Computed values

Within r2SCAN, O4Pb2Th (I4/mmm, #139) is found to have a formation energy of -2.48 eV atom⁻¹.
Within r²SCAN+U, FeMoO4 (Cmmm) is found to have a formation energy of -1.86 eV atom⁻¹. As measured, FeMoO4 (phase not stated) has a formation enthalpy of -1075 kJ/mol (298 K).
Within r2SCAN, SiU (Cmcm, #63) (ISPIN = 1) is found to have a formation energy of -0.07 eV atom⁻¹. In the lab, SiU (phase not stated) shows a formation enthalpy of -20.2 kcal/mol, or -0.438 eV/atom (298 K).
AgBaClTe (P4/nmm, #129) was studied in r²SCAN+rVV10, where its formation energy equals -1.71 eV atom⁻¹.
CsF6TiV (F-43m, #216) was studied in r2SCAN, where its formation energy equals -3.28 eV atom⁻¹.
LaAg2Sn (Fm-3m) was studied in PBE, where its formation energy equals -0.41 eV atom⁻¹.
Cs2N2SZn3 (Cm, #8) was studied in r2SCAN, where its formation energy equals -0.36 eV atom⁻¹.
AlB2-type B2Ho was studied in PBE, where its formation energy equals -0.60 eV atom⁻¹.
Within r2SCAN, CaCl6Eu2 (P-3, #147) is found to have a formation energy of -2.73 eV atom⁻¹.
AuCs2F5 (C2/m, #12) was studied in r2SCAN, where its formation energy equals -2.17 eV atom⁻¹.
Y2MgCu2 (P4/mbm) was studied in PBE, where its formation energy equals -0.26 eV atom⁻¹.
Within r²SCAN+U, O13Pb3Tc2W2 (P1, #1) is found to have a formation energy of -1.86 eV atom⁻¹.
Ta5Os2Cu (R-3m) was studied in PBE, where its formation energy equals -0.20 eV atom⁻¹.
Within r2SCAN, NaCd2Bi2 (P-3m1) is found to have a formation energy of -0.16 eV atom⁻¹.
Ga2Mn2Pt (Cmmm, #65) was studied in r²SCAN+rVV10, where its formation energy equals -0.43 eV atom⁻¹.
ScMnGe (P-62m) was studied in r2SCAN, where its formation energy equals -0.68 eV atom⁻¹.
CuH4Zr3 (P4/mmm, #123) was studied in r2SCAN, where its formation energy equals -0.49 eV atom⁻¹.
AgI2 (R-3m, #166) was studied in PBE, where its formation energy equals -0.12 eV atom⁻¹.
Within r²SCAN+D3, SrLaO2Cl (Cmcm) is found to have a formation energy of -3.29 eV atom⁻¹.
Within PBE, Sm3Tl4 (R-3, #148) is found to have a formation energy of -0.36 eV atom⁻¹.
Within r²SCAN+rVV10, Na2CaSc2S5 (R3m) is found to have a formation energy of -2.06 eV atom⁻¹.
CsF10Lu3 (P-6m2, #187) was studied in r2SCAN, where its formation energy equals -4.20 eV atom⁻¹.
Al2Ca2O5 (Pbam, #55) was studied in r2SCAN, where its formation energy equals -3.24 eV atom⁻¹. In the lab, Al2Ca2O5 (phase not stated) shows a formation enthalpy of -704 kcal/mol, or -3.39 eV/atom (298 K).
CsNaHg2S3 (Pmm2) was studied in r²SCAN+rVV10, where its formation energy equals -0.70 eV atom⁻¹.